| formula | space group | system | theory | remark | result |
|---|---|---|---|---|---|
| Hf3S4Se2 | - | As_S (site 1 of 2) in a sheet, 1 in every 12 substituted | DFT (PBE) | - | workfunction 5.87 eV |
| Na2KSbS4 | #121 | (0 0 1) face, 11.7 Å thick | r2SCAN meta-GGA | - | ionization potential 6.44 eV |
| RuMo | #187 | (11-20) face, 8.2 Å thick | r²SCAN+SOC | - | workfunction 4.16 eV |
| RuMoSi2 | #25 | - | DFT (PBEsol) | - | density 7.648 g/cc; mean nearest-neighbour distance 2.459 Å; mean Ru–neighbor distance (6 nearest neighbors) 2.448 Å; mean Mo–neighbor distance (6 nearest neighbors) 2.504 Å |
| CrSiTe3 | - | neutral Cr-on-Si antisite in a sheet, 30-atom cell | HSE06 hybrid DFT | doubtful | ionization potential 5.60 eV |
| Co6MoTa | #123 | Re_Mo, 1 in every 4 substituted | DFT (PBE) | - | ΔE_sub 0.14 eV |
| Mo2WS6 | - | Mo_W^0 in a sheet, 36-atom cell, chemical potentials of the pure elements | PET-MAD-S 1.6 (machine-learned potential) | - | defect formation energy -0.22 eV |
| LiFeAs | P4/nmm | (100) surface, 5.6 Å film | DFT (PBE) | doubtful | workfunction 4.13 eV |